TiSnSe4O12 (P-1)
functional: HSE06+BSE
binding energy of the lowest zero-momentum exciton: 1.103 eV
lowest bright exciton energy: 3.510 eV
BSE refractive index at 589 nm: 2.115

rhombohedral LaPdCuZn (R3m), -1.5% biaxial strain in the (0001) plane, other dimensions held
functional: mBEEF
DOS near E_F (about ±0.2 eV): 0.561 states/eV per atom
mean carrier speed at the Fermi energy: 5.262 10⁵ m/s

hexagonal Y3PdIn5 (P-62m), +0.75% uniaxial strain along [1-100]
functional: HSE
computed band gap: 0.00 eV

monoclinic C7H4Br2Se (P21/m)
functional: HSE06+D3(BJ)
computed band gap: 1.74 eV

orthorhombic BaYCuTe2Se (Cmc21)
functional: PET-OMat-S (machine-learned potential)
mean atomic volume: 30.3 Å³ per atom

Ag13In3 (Amm2)
functional: MACE-MPA-0 (machine-learned potential)
bulk modulus B: 72 GPa

cubic ordered Zr0.75Ti0.25O2 (P-43m), at 7.5 GPa
functional: r²SCAN
computed band gap: 3.94 eV

orthorhombic NiVO4 (Imma)
functional: r²SCAN
a: 5.701 angstrom
b-axis lattice constant: 6.120 angstrom
lattice constant c: 6.708 angstrom
crystallographic density D_x: 4.928 g/cc
⟨d_NN⟩: 1.784 angstrom
shortest Ni nearest-neighbour distance: 1.869 angstrom